Within DFT-r2SCAN, a neutral C interstitial defect (C_i) in IrPd3Ni4Si8 in Cm (32-atom supercell, elemental reference states) is found to have a formation energy of 2.48 eV. Neutral interstitial Bi (Bi_i) in Mg2RhBiO6 in R3 (40-atom supercell, elemental reference states) was studied in rev-vdW-DF2 (remark: doubtful: it includes the strain energy of another functional's geometry), where its formation energy equals 2.94 eV. Within DFT-PBEsol, neutral Ga on the Ir site (GaIr) in IrZnGa4 in I4/mcm (24-atom supercell, elemental reference states) is found to have a formation energy of 1.46 eV. Within SevenNet-0 (machine-learned potential), a neutral Ti vacancy (VTi) (next to 4 Mo, 4 Pt and 6 Ti) in Ti3Mo2Pt in P4/mmm (24-atom supercell, elemental reference states) is found to have a formation energy of 2.57 eV. A neutral Mg vacancy (VMg) in Mg4As3 in I-43d (Mg-rich case, periodic cell with 56 atoms) was studied in DFT-PBEsol, where its formation energy equals 2.15 eV. Within r2SCAN+D3(BJ), a neutral Ta vacancy (VTa) in NaBaTa2O6 in Cmmm (30-atom supercell, elemental reference states) (remark: doubtful: it includes the strain energy of another functional's geometry) is found to have a formation energy of 9.54 eV. A neutral Ba vacancy (VBa) (next to 3 N) in Ba6PN2 in P-1 (36-atom supercell, elemental reference states) was studied in MACE-MPA-0 (machine-learned potential) (remark: doubtful: it relaxed to a cell whose proportions differ from the given one's by over 8%), where its formation energy equals 0.78 eV. Neutral interstitial Hf (Hf_i) in HfCuGeSi in P4/nmm (32-atom supercell, elemental reference states) was studied in SevenNet-l3i5 (machine-learned potential), where its formation energy equals 2.85 eV. Within DFT-PBEsol, a neutral O vacancy (VO) in Ba3SbO6 in R-3 (30-atom supercell, elemental reference states) is found to have a formation energy of -0.71 eV. A neutral Ca vacancy (VCa) in Ca2Ni4InSb3 in P-4m2 (30-atom supercell, elemental reference states) was studied in r2SCAN+rVV10, where its formation energy equals 3.48 eV. Neutral interstitial Mg (Mg_i) in Mg2Au3Ag4 in C2/m (36-atom supercell, elemental reference states) was studied in AM05 (remark: doubtful: it includes the strain energy of another functional's geometry), where its formation energy equals 1.53 eV. Within DFT-HSE06, a neutral Ag vacancy (site 1 of 3) in LaAg5Zn7 in C2 (26-atom cell, from the pure elements) (remark: doubtful: it includes the strain energy of another functional's geometry) is found to have a formation energy of 0.12 eV. A neutral Li interstitial in alpha-CaB2H8 in Fddd (44-atom cell, from the pure elements) was studied in vdW-DF-cx (remark: doubtful: it includes the strain energy of another functional's geometry), where its formation energy equals 0.76 eV. Neutral Ge on the Si site (GeSi) (next to 4 Sn) in Sn2Ge5Si5 in P-4m2 (48-atom supercell, elemental reference states) was studied in DFT-HSE06 (remark: doubtful: it includes the strain energy of another functional's geometry), where its formation energy equals -0.14 eV. A neutral Ir-on-Sc antisite in Sc2IrCrO8 in Cmmm (24-atom cell, from the pure elements) was studied in mBEEF (remark: doubtful: it includes the strain energy of another functional's geometry), where its formation energy equals 6.33 eV. A neutral F interstitial defect (F_i) in B2PSb in R3m (32-atom supercell, elemental reference states) was studied in DFT-PBEsol, where its formation energy equals -0.16 eV.